Crystal; Space group; System; Method; Remark; Softest optical mode frequency at q = 0 (negative if unstable) [1/cm]
Na2HgSiO4; C222_1, No. 20; -; MACE-MPA-0 (machine-learned potential); -; 33.78
Te-I; -; [1-100] axis strained uniaxially by +1%; PBE+D3; -; 88.23
PtNi6Al; P4/mmm, No. 123; -; PET-OMat-S (machine-learned potential); -; 124.0
Ba3B2P4; P2_12_12_1, No. 19; -; GGA-PBEsol; -; 10.65
CdZnSc4O8; F-43m, No. 216; -; MACE-MPA-0 (machine-learned potential); -; 115.8
Sn3Ge3Si2; P3m1, No. 156; -; GGA-PBEsol; -; 35.84
C15 LaNi2; Fd-3m, No. 227; under biaxial strain of -4.5% in the (001) plane; PET-OMAD-S (machine-learned potential); -; 93.26
MnPtNi; P3m1; -; PET-OMat-S (machine-learned potential); not the ground state; 75.44
CsLaCl4; R-3m, No. 166; under 1.5 GPa; SevenNet-0 (machine-learned potential); -; 45.53
PdNiSi2; Pm, No. 6; -; MACE-MPA-0 (machine-learned potential); -; 89.47
tetragonal Pt2Si; -; under biaxial strain of +1.2% in the (110) plane; vdW-DF; doubtful: the differences between the cells may be largely numerical noise or rounding; 102.9
cubic perovskite BaTiO3; -; -; GGA-PBEsol; -; -197.8
ZrHf3O8; Cm, No. 8; -; SevenNet-l3i5 (machine-learned potential); -; 63.17
RuPt; P4/mmm, No. 123; (001) in-plane biaxial strain of +1.6%, no out-of-plane cell relaxation; r²SCAN; -; 147.2
Hg4STe3; P-4m2, No. 115; -; GGA-PBE; -; 11.52
Au2In2Bi; P3m1, No. 156; -; PET-OMat-S (machine-learned potential); -; 15.09
Ba4GeBr4; P-43m, No. 215; -; PET-OMat-S (machine-learned potential); -; 34.65
Bi2SSeTe; -; sheet, -1.5% biaxial strain in its plane; PET-OMat-S (machine-learned potential); -; 40.46
PdCo3Ge2Si2; Pm, No. 6; -; MACE-MPA-0 (machine-learned potential); -; 115.0
RuNiAl2; P4/mmm, No. 123; under biaxial strain of -3% in the (001) plane; GGA-PBE; -; 177.3
PtAu; P-6m2, No. 187; (0001) in-plane biaxial strain of +2.25%, no out-of-plane cell relaxation; EAM (force field); -; 60.61
Sc5In2N7; R-3m, No. 166; -; PET-OMat-S (machine-learned potential); -; 70.92
SnSiO4; Cmmm, No. 65; -; RPBE; -; 116.8
vacancy-ordered double perovskite Cs2TiCl6; -; under 6 GPa; PET-OMat-S+D3(BJ) (machine-learned potential); -; 72.62